r2SCAN gives Ba$_{2}$Sr(BO$_{3}$)$_{2}$ (C2/m, no. 12) a magnetic moment per atom of 0.00 μB/atom.

r2SCAN+rVV10 predicts that Cd3Ga2S6 (R3) has a magnetic moment per atom of 0.00 μB/atom.

r2SCAN+rVV10 predicts that AgGaTeSe (I2$_{1}$2$_{1}$2$_{1}$, no. 24) has a magnetic moment per atom of 0.00 μB/atom.

r2SCAN+U gives BiMnO(AsO$_{4}$) (P$\bar{1}$, no. 2) a magnetic moment per atom of 0.00 μB/atom.

r2SCAN gives ZrTiSb (I4/mmm, no. 139) a magnetic moment per atom of 0.00 μB/atom.

HSE06+D3 gives Sr$_{2}$CdAs$_{2}$ (Cmc2$_{1}$, no. 36) a magnetic moment per atom of 0.00 μB/atom.

r2SCAN predicts that Zr$_{2}$TcIn (Fm$\bar{3}$m, no. 225) has a magnetic moment per atom of 0.00 μB/atom.

r2SCAN+rVV10 gives inverse perovskite Sr$_{3}$SbN a magnetic moment per atom of 0.00 μB/atom.

r2SCAN gives Mn$_{2}$CoB$_{2}$ (P4/mbm, no. 127) a magnetic moment per atom of 1.39 μB/atom.

r2SCAN+rVV10 predicts that KBaBO$_{3}$ (C2/m, no. 12) has a magnetic moment per atom of 0.00 μB/atom.

r2SCAN+rVV10 predicts that NbCoAs (Pnma, no. 62) has a magnetic moment per atom of 0.27 μB/atom.

r2SCAN+U gives BaCr2O4 (Pmmn) a magnetic moment per atom of 0.00 μB/atom.

r2SCAN+rVV10 predicts that YF3 (Pm-3m) has a magnetic moment per atom of 0.00 μB/atom.

r2SCAN gives BeAl$_{2}$SiN$_{4}$ (I$\bar{4}$2m, no. 121) a magnetic moment per atom of 0.00 μB/atom.

HSE06+D3 gives AgZnInSe$_{3}$ (Cm, no. 8) a magnetic moment per atom of 0.00 μB/atom.

r2SCAN gives LaAl$_{5}$ (P6/mmm, no. 191) a magnetic moment per atom of 0.00 μB/atom.